formula & symmetry & functional & E_f [eV per atom] \\
\hline
K1 O3 Ru1 & R-3, rhombohedral & r2SCAN+rVV10 & -1.4 \\
Cr1 Ge1 Mn1 O6 & Pm, monoclinic & r2SCAN+U & -1.9 \\
F4 K1 Mn1 & P-1, triclinic & DFT (PBE) & -2.6 \\
La1 N5 Y4 & R-3m, rhombohedral & DFT (r2SCAN) & -1.8 \\